| Crystal | Space group | Functional | Line resistivity at 8 nm linewidth and 300 K (square cross-section) [micro-ohm cm] |
|---|---|---|---|
| trigonal Al2MoTi3 | P-3m1 | PBEsol | 108.6 |